PBEsol gives monoclinic Mo2N3 in Cm an enthalpy of formation of -0.55 eV per atom.